Calculated properties

- lithium indium tungstate (LiInW2O8) (space group C2/c): r2SCAN vibrational free energy at 50 K 72 meV per atom, vibrational free energy at 100 K 71 meV per atom, vibrational free energy at 200 K 62 meV per atom, vibrational free energy at 298 K 46 meV per atom, vibrational free energy at 600 K -38 meV per atom, vibrational free energy at 1000 K -203 meV per atom
- Na3SbSe3 (space group P213): r²SCAN+rVV10 vibrational free energy at 50 K 22 meV per atom, vibrational free energy at 100 K 16 meV per atom, vibrational free energy at 200 K -10 meV per atom, vibrational free energy at 298 K -48 meV per atom, vibrational free energy at 600 K -207 meV per atom, vibrational free energy at 1000 K -478 meV per atom
- TbCrTeO6 (space group P-31c): r²SCAN+U vibrational free energy at 50 K 73 meV per atom, vibrational free energy at 100 K 72 meV per atom, vibrational free energy at 200 K 64 meV per atom, vibrational free energy at 298 K 49 meV per atom, vibrational free energy at 600 K -30 meV per atom, vibrational free energy at 1000 K -189 meV per atom
- MnCoRhGe (space group F-43m): r2SCAN vibrational free energy at 50 K 35 meV per atom, vibrational free energy at 100 K 33 meV per atom, vibrational free energy at 200 K 18 meV per atom, vibrational free energy at 298 K -7 meV per atom, vibrational free energy at 600 K -127 meV per atom, vibrational free energy at 1000 K -346 meV per atom
- platinum tin selenide PtSnSe4 (space group P2/m): r²SCAN+rVV10 vibrational free energy at 50 K 28 meV per atom, vibrational free energy at 100 K 24 meV per atom, vibrational free energy at 200 K 3 meV per atom, vibrational free energy at 298 K -28 meV per atom, vibrational free energy at 600 K -168 meV per atom, vibrational free energy at 1000 K -413 meV per atom
- La6NbO12 (space group R-3): r2SCAN vibrational free energy at 50 K 48 meV per atom, vibrational free energy at 100 K 45 meV per atom, vibrational free energy at 200 K 32 meV per atom, vibrational free energy at 298 K 10 meV per atom, vibrational free energy at 600 K -98 meV per atom, vibrational free energy at 1000 K -298 meV per atom
- nickel gallium oxide Ni2GaO4 (space group Fd-3m): r²SCAN+U vibrational free energy at 50 K 64 meV per atom, vibrational free energy at 100 K 63 meV per atom, vibrational free energy at 200 K 56 meV per atom, vibrational free energy at 298 K 41 meV per atom, vibrational free energy at 600 K -42 meV per atom, vibrational free energy at 1000 K -208 meV per atom
- strontium mercury fluoride SrHg2F8 (space group I422): r2SCAN vibrational free energy at 50 K 39 meV per atom, vibrational free energy at 100 K 35 meV per atom, vibrational free energy at 200 K 16 meV per atom, vibrational free energy at 298 K -12 meV per atom, vibrational free energy at 600 K -140 meV per atom, vibrational free energy at 1000 K -369 meV per atom
- barium platinum sulfide Ba6PtS5 (space group C2/m): r²SCAN+rVV10 vibrational free energy at 50 K 22 meV per atom, vibrational free energy at 100 K 15 meV per atom, vibrational free energy at 200 K -11 meV per atom, vibrational free energy at 298 K -48 meV per atom, vibrational free energy at 600 K -208 meV per atom, vibrational free energy at 1000 K -479 meV per atom
- ZnV2O2F8 (space group P-1): r²SCAN+rVV10 vibrational free energy at 50 K 63 meV per atom, vibrational free energy at 100 K 61 meV per atom, vibrational free energy at 200 K 49 meV per atom, vibrational free energy at 298 K 29 meV per atom, vibrational free energy at 600 K -68 meV per atom, vibrational free energy at 1000 K -252 meV per atom
- calcium vanadium oxide CaV2O4 (space group C2221): r²SCAN+U vibrational free energy at 50 K 68 meV per atom, vibrational free energy at 100 K 68 meV per atom, vibrational free energy at 200 K 61 meV per atom, vibrational free energy at 298 K 48 meV per atom, vibrational free energy at 600 K -28 meV per atom, vibrational free energy at 1000 K -185 meV per atom
- strontium orthoplumbate (Sr2PbO4) (space group Pbam): r2SCAN vibrational free energy at 50 K 49 meV per atom, vibrational free energy at 100 K 46 meV per atom, vibrational free energy at 200 K 34 meV per atom, vibrational free energy at 298 K 12 meV per atom, vibrational free energy at 600 K -94 meV per atom, vibrational free energy at 1000 K -292 meV per atom
- Y2O2(CN2) (space group P63/mmc): r2SCAN vibrational free energy at 50 K 86 meV per atom, vibrational free energy at 100 K 85 meV per atom, vibrational free energy at 200 K 77 meV per atom, vibrational free energy at 298 K 61 meV per atom, vibrational free energy at 600 K -19 meV per atom, vibrational free energy at 1000 K -178 meV per atom
- platinum tin sulfide PtSn3S8 (space group R-3m): r²SCAN+rVV10 vibrational free energy at 50 K 41 meV per atom, vibrational free energy at 100 K 39 meV per atom, vibrational free energy at 200 K 24 meV per atom, vibrational free energy at 298 K 0.0 meV per atom, vibrational free energy at 600 K -115 meV per atom, vibrational free energy at 1000 K -326 meV per atom
- SrAgScSe2S (space group Cmcm): r2SCAN vibrational free energy at 50 K 25 meV per atom, vibrational free energy at 100 K 20 meV per atom, vibrational free energy at 200 K -4 meV per atom, vibrational free energy at 298 K -39 meV per atom, vibrational free energy at 600 K -189 meV per atom, vibrational free energy at 1000 K -448 meV per atom
- KPrSiSe4 (space group P21): r²SCAN+rVV10 vibrational free energy at 50 K 29 meV per atom, vibrational free energy at 100 K 23 meV per atom, vibrational free energy at 200 K -1 meV per atom, vibrational free energy at 298 K -36 meV per atom, vibrational free energy at 600 K -185 meV per atom, vibrational free energy at 1000 K -442 meV per atom
- sodium neptunium oxide Na5NpO6 (space group C2/m): r2SCAN vibrational free energy at 50 K 54 meV per atom, vibrational free energy at 100 K 52 meV per atom, vibrational free energy at 200 K 41 meV per atom, vibrational free energy at 298 K 22 meV per atom, vibrational free energy at 600 K -76 meV per atom, vibrational free energy at 1000 K -262 meV per atom
- Hf2Hg intermetallic (space group I4/mmm): r2SCAN vibrational free energy at 50 K 17 meV per atom, vibrational free energy at 100 K 9 meV per atom, vibrational free energy at 200 K -21 meV per atom, vibrational free energy at 298 K -63 meV per atom, vibrational free energy at 600 K -237 meV per atom, vibrational free energy at 1000 K -527 meV per atom
- YS2 (space group C2/m): r2SCAN vibrational free energy at 50 K 39 meV per atom, vibrational free energy at 100 K 37 meV per atom, vibrational free energy at 200 K 22 meV per atom, vibrational free energy at 298 K -3 meV per atom, vibrational free energy at 600 K -120 meV per atom, vibrational free energy at 1000 K -334 meV per atom
- ZrAs2O7 (space group C2/c): r2SCAN vibrational free energy at 50 K 77 meV per atom, vibrational free energy at 100 K 75 meV per atom, vibrational free energy at 200 K 65 meV per atom, vibrational free energy at 298 K 49 meV per atom, vibrational free energy at 600 K -35 meV per atom, vibrational free energy at 1000 K -201 meV per atom
- ordered Rb0.5Li0.5F (space group C2/c): r2SCAN vibrational free energy at 50 K 46 meV per atom, vibrational free energy at 100 K 43 meV per atom, vibrational free energy at 200 K 26 meV per atom, vibrational free energy at 298 K 0.0 meV per atom, vibrational free energy at 600 K -119 meV per atom, vibrational free energy at 1000 K -334 meV per atom
- sodium manganese carbonophosphate (Na3Mn(CO3)(PO4)) (space group P21/m): r²SCAN+U vibrational free energy at 50 K 83 meV per atom, vibrational free energy at 100 K 81 meV per atom, vibrational free energy at 200 K 71 meV per atom, vibrational free energy at 298 K 53 meV per atom, vibrational free energy at 600 K -34 meV per atom, vibrational free energy at 1000 K -201 meV per atom
- Li4Ga3Si3O12Br (space group P-43n): r2SCAN vibrational free energy at 50 K 83 meV per atom, vibrational free energy at 100 K 81 meV per atom, vibrational free energy at 200 K 73 meV per atom, vibrational free energy at 298 K 59 meV per atom, vibrational free energy at 600 K -18 meV per atom, vibrational free energy at 1000 K -173 meV per atom
- calcium copper magnesium oxide CaCuMg14O16 (space group Pmmm): r2SCAN vibrational free energy at 50 K 71 meV per atom, vibrational free energy at 100 K 70 meV per atom, vibrational free energy at 200 K 65 meV per atom, vibrational free energy at 298 K 53 meV per atom, vibrational free energy at 600 K -19 meV per atom, vibrational free energy at 1000 K -169 meV per atom